{"compound": "α-cristobalite SiO2(101) with 4.9 single silanols per nm²", "system": "reaction O-H* + B(NMe2)3 → O-B(NMe2)2* + HNMe2 (first ligand exchange), 1.63 nm² cell", "method": "HSE06-D3(BJ)//r2SCAN+rVV10 with a ωB97M-V cluster correction", "remark": "not checked against measurements", "binding energy of the reactant to the surface (negative if bound) [eV]": -0.81, "energy of reaction ΔEr (reactants and products both separated) [eV]": -0.55, "reaction energy from isolated reactants to adsorbed products (before desorption) [eV]": -0.77, "gaseous product desorption energy [eV]": 0.22}